Computed values

## C<sub>6</sub>H<sub>13</sub>O<sub>3</sub>PSe (No. 9)
r²SCAN+rVV10 results
mean Bader charge (C): 0.09 e
mean Bader charge (H): 0.05 e
mean Bader charge (P): 3.11 e
mean Bader charge (O): -1.41 e
mean Bader charge (Se): -0.08 e

## Ni<sub>16</sub>Zr<sub>3</sub>Lu<sub>5</sub>As<sub>12</sub> (No. 189)
r²SCAN results
nearest neighbours (Ni–As): 2.24 Å
nearest neighbours (Zr–As): 2.65 Å
nearest neighbours (Lu–As): 2.90 Å

## SnPdV<sub>6</sub> (No. 200)
r²SCAN results
states at Fermi level with spin-orbit coupling: 1.16 per eV per atom

## Au<sub>3</sub>PtZr<sub>4</sub> (No. 8)
r²SCAN results
magnetisation: 0.030 T
spin polarisation at Fermi level: 10 %